First-principles data

* Ba₄Cu₃ReO₁₂ (I4/mmm): r²SCAN+U density 6.99 g/cm³, energy above competing phases 116 meV/atom, states at Fermi level 0.38 per eV per atom